We ran r²SCAN on MgPt3O6 in Cmmm and found that its lattice parameter along the a axis is 7.094 Å, its cell length b is 9.909 Å and its cell length c is 3.187 Å.
When CdHgZn2Te4 in Pmm2 is calculated with r²SCAN, the lattice parameter along the a axis is 4.471 Å, the cell length b is 8.926 Å and the cell length c is 6.377 Å.